Computed values

Task: estimate the LMBJ result for Mg2Hg2Te3Se (Pm).
Answer: mean electron effective mass 0.16 m_e

Q: What does r²SCAN give for monoclinic ordered AgInTe$_{1.5}$Se$_{0.5}$ (Pc, #7)?
A: The mean electron effective mass is 0.07 m_e.

Q: What does GGA-PBEsol give for MgAl2SnAs4 (I-42m)?
A: The mean electron effective mass is 0.09 m_e.

Task: estimate the r2SCAN+D3(BJ) result for rhombohedral Li$_{2}$TeI$_{6}$ (R$\bar{3}$, #148).
Answer: mean electron effective mass 1.34 m_e